According to HSE06, VH4O2ICl [Cm] (remark: not the ground state) has a calculated bandgap of 3.55 eV.
According to r2SCAN, the (10-10) surface of RbVBr3 [P63/mmc] (6.3 Å film) has a largest single-site spin moment (m_max) of 2.661 Bohr magnetons.